Calculated properties

Formula & Case & Theory & Remark & Result \\
\hline
ZrO$_2$:Ti (6.25 cat%) in the monoclinic P21/c phase & in-plane cell vectors of the polar phase's (111) plane scaled by 0% biaxial strain, own orientation of lowest energy, one special quasi-random Zr$_{30}$Ti$_2$O$_{64}$ cell & r²SCAN+rVV10 & the monoclinic phase is strongly distorted & mean Bader charge of Ti 2.36 e; mean Bader charge of Zr 2.69 e; mean Bader charge of O -1.33 e \\
Ti-doped antipolar orthorhombic Pbca Hf$_{0.5}$Zr$_{0.5}$O$_2$ with 6.25% of the cation sites occupied by Ti & in-plane cell vectors of the polar phase's (001) plane scaled by -2% biaxial strain, own orientation of lowest energy, one special quasi-random Hf$_{15}$Zr$_{15}$Ti$_2$O$_{64}$ cell & r²SCAN+rVV10 & - & mean Bader charge of Ti 2.35 e; mean Bader charge of Hf 2.73 e; mean Bader charge of Zr 2.69 e; mean Bader charge of O -1.34 e \\